DFT results

Q: What does rev-vdW-DF2 give for a sheet of MoSTe (space group Imm2) (layer count 2)?
A: The electron affinity is 4.2 eV.

Task: estimate the PBEsol result for Ca4TeSF4 (space group Cmmm) (remark: doubtful: it relaxed to a cell whose proportions differ from the given one's by over 8%).
Answer: energy of formation -3.0 eV per atom

Q: What does r²SCAN-L give for TlCl2Br (space group Cm) (remark: doubtful)?
A: The hole mass (harmonic mean over directions) is 2.309 m_e.

Q: What does r²SCAN+D3(BJ) give for Re substituting for Si (Re_Si) (site 3 of 3) in HP2-SiS2 (substitution level 1/12)?
A: The net spin moment of the cell is 1 μB and the largest spin moment on one atom is 0.529 μB.

Task: estimate the vdW-DF-C09 result for the (100) perovskite YRuO3 surface (5.8-Å-thick slab).
Answer: net moment 0.0 μB per atom

Task: estimate the AM05 result for In substituting for Pb (In_Pb) (site 2 of 3) in Pb6CdTe7 (space group I4/mmm) (substitution level 1/12) (remark: doubtful: it includes the strain energy of another functional's geometry).
Answer: substitution energy 0.4 eV

Q: What does r2SCAN give for YNi4As2 (space group P42/mnm)?
A: The energy of formation is -0.7 eV per atom.

Task: estimate the HSE06 result for MoCoSi (space group Pnma).
Answer: energy of formation -0.3 eV per atom

Q: What does r²SCAN+SOC give for the (10-10) TiNbGe surface (space group P-62m) (11.9-Å-thick slab)?
A: The work function is 4.1 eV.

Task: estimate the optB88-vdW result for NbMo2 (space group Fd-3m) (remark: doubtful: it includes the strain energy of another functional's geometry).
Answer: energy of formation 0.1 eV per atom

Q: What does PET-MAD-S 1.6 (machine-learned potential) give for Cs2AgBiI6 (space group Fm-3m)?
A: The volume is 44 Å³ per atom.

Task: estimate the r²SCAN+D3(BJ)-ATM result for a sheet of At (space group Cmce) (layer count 4).
Answer: cleavage energy 0.2 J/m²

Task: estimate the PBEsol result for the (100) BaMgIn3 surface (space group I-4m2) (7.2-Å-thick slab).
Answer: work function 3.7 eV

Task: estimate the PBEsol result for the (0001) ZrZn3 surface (space group P63/mmc) (4.3-Å-thick slab) (remark: doubtful).
Answer: density of states within about 0.2 eV of the Fermi level 0.829 states/eV per atom

Task: estimate the PET-OMat-S (machine-learned potential) result for Ba3NiO4 (space group R-3c).
Answer: volume 19 Å³ per atom

Q: What does rVV10 give for 1T-NbS2?
A: The density of states within about 0.4 eV of the Fermi level is 0.558 states/eV per atom.